Calculated properties

- NiLaBN (P4/nmm, No. 129): GGA-PBEsol density of states within about 0.2 eV of the Fermi level 0.427 states/eV per atom